Compound  Case  Theory  Remark  QTAIM charge of F in the presence of the core hole, including the hole's charge [e]  Change in adsorbate Bader electron population from the ground state to the core-hole state (overestimates electron transfer)
SiO2(0001) (α-quartz, 9.7 geminal silanols/nm²)  F atom (bonded to O of the surface; accepting an H bond from O) of reacted F2 (split into FHO (with OH from the slab, with no bond to the surface) and F (on Si)), areal coverage of 0.70 per square nanometer  r2SCAN on r2SCAN+rVV10 geometries  other products may be lower; less sure, as electrons probably drifted into a level that the hole pulls down  0.20  0.58